Formula & Space group & Case & Method & Remark & Typical nearest-neighbour Mo–Mo separation [Å] & Typical nearest-neighbor distance from Mo to Si [Å] & Typical nearest-neighbour Si–Si separation [Å] \\
\hline
MoSi$_{2}$ & I4/mmm, tetragonal & random distribution of molybdenum vacancies, c = 12.2/100 per lattice site, or 37% relative to Mo sites only & GGA-PBEsol & many defects may have changed form on relaxing & 3.11 & 2.53 & 2.49 \\